DFT results

formula  symmetry  functional  remark  result
Ccce AuSn4(010) on P42/mnm RuO2(110)  -  r2SCAN+rVV10  -  W_sep 1.55 J/m^2; minimum interfacial distance 2.14 angstrom; interfacial contact potential -1.29 eV
Mg3Au electrode on a-SiO2  -  r2SCAN with HSE06 band edges  a learned potential made the glass; doubtful  p-type Schottky barrier height 5.89 eV
Ti on amorphous ZrO2  -  r2SCAN with HSE06 band edges  a learned potential made the glass; doubtful  p-type Schottky barrier height 4.17 eV
α-Pt2Si(100) on a tetragonal SrNb4O6(001) substrate  -  r2SCAN+rVV10  -  W_sep 1.59 J/m^2; minimum interfacial distance 3.14 angstrom; interfacial contact potential 4.35 eV
(103) WFeB surface  Pnma  r2SCAN  -  γ_surf 3.34 J/m^2
a-Y0.6B0.4O1.5 in contact with GaN  -  r2SCAN with hybrid band edges  a learned potential made the glass  hole barrier height 1.46 eV
tetragonal TiAl(110) on a cubic SrTiO3(100) substrate  -  r2SCAN+rVV10  -  minimum interfacial distance 2.01 angstrom; interface dipole 0.182 eV
Fm-3m SrF2(110) on Pm-3m SrTiO3(110)  -  r2SCAN+rVV10  -  W_sep 0.801 J/m^2; minimum interfacial distance 2.42 angstrom; interface dipole -1.85 eV
monolayer ZrSe3 on Y(0001)  -  r2SCAN+rVV10  the sheet didn't stay whole  work of separation without relaxation 5.28 J/m^2; interlayer spacing at the contact 1.98 angstrom; WF of the contact 3.36 eV; vacuum level change (sheet-covered minus bare surface) 1.93 eV
tetragonal ZrS(001) on a rhombohedral RbLuSe2(0001) substrate  -  r2SCAN+rVV10  this method failed a lab check: work of separation  W_sep 0.256 J/m^2
cubic BN(100) on a tetragonal BiOCl(001) substrate  -  r2SCAN+rVV10  -  minimum interfacial distance 2.86 angstrom; interface dipole 0.126 eV
tetragonal NbAs(101)/cubic GaSb(110) interface  -  r2SCAN+rVV10 with HSE06 band edges  this method failed a lab check: a barrier's change between two metals on one substrate  n-type Schottky barrier height 0.197 eV; p-type Schottky barrier height 0.418 eV